DFT results

* triclinic SrW<sub>2</sub>O<sub>7</sub> in P-1, #2: r²SCAN cell volume per atom 15.3 Å³ per atom